Simulation summary

HSE06 run on Sr2H3I [P-3m1] finished: computed energy gap = 3.00 eV
HSE06 run on kyawthuite (BiSbO4) [C2/c] finished: computed direct gap E_g^dir = 4.39 eV, density ρ = 8.25 g/cc, energy above the lowest-energy combination of other phases = -67 meV/atom
r2SCAN run on In4SeS5 [Imma] finished: volume per atom = 24.3 Å³/atom
HSE06 run on elpasolite Cs2NaSbCl6 finished: computed direct gap E_g^dir = 4.08 eV, computed E_gap with SO coupling = 3.79 eV
r2SCAN run on HgF2 [Fm-3m] finished: modulus of elasticity in shear = 19 GPa, Young's modulus E = 53 GPa
r2SCAN+rVV10 run on Sb3TeS6 (001) surface [P2_1/m] finished: surface energy per unit area = 0.20 J m-2
r2SCAN run on LaNiSb [P6_3/mmc] finished: density ρ = 7.42 g/cc, energy above the lowest-energy combination of other phases = 55 meV/atom, E_coh = 4.68 eV/atom, DOS(E_F) = 0.34 per eV per atom
r2SCAN run on CuBe15O16 (041) surface [Cm] finished: surface energy per unit area = 1.38 J m-2
G0W0@r2SCAN run on cristobalite-type BPO4 finished: computed smallest vertical QP gap minus fundamental QP gap (G₀W₀ without e–h interaction) = 0.26 eV
r2SCAN run on Y3ScO6 (111) surface [Ia-3] finished: surface energy per unit area = 1.05 J m-2
HSE06 (on a learned potential's structures, which DFT didn't relax again where its forces were small, with any size correction from that potential's own relaxations, and in HSE06's lattice) run on BeAl2SiN4 [Pc], ion: Cu, by: interstitial, directions: 1 finished: copper interstitial migration energy along the most favorable pathway (HSE06) = 0.632 eV
r2SCAN run on MoF3 [R-3c] finished: formation energy per atom = -2.60 eV/atom
r2SCAN+rVV10 run on aragonite CaCO3 finished: modulus of elasticity in shear = 41 GPa, Young's modulus E = 105 GPa [experiment: shear modulus = 39 GPa (aragonite, 298 K, polycrystalline average), Young's modulus = 92.6 GPa (aragonite)]
r2SCAN+rVV10 run on AgCdInS3 [Cm] finished: net magnetization = 0.00 μB per atom
a learned potential (on structures that it relaxed and DFT didn't) run on Ga3AlN4 [Pmn2_1], ion: Cu, by: interstitial, directions: 1 finished: MLIP migration barrier of interstitial Cu along the lowest-energy path = 0.923 eV
r2SCAN run on ZrZn2Sn [P4/mmm] finished: density ρ = 7.80 g/cc, energy above the lowest-energy combination of other phases = -5 meV/atom, E_coh = 3.32 eV/atom, DOS(E_F) = 0.26 per eV per atom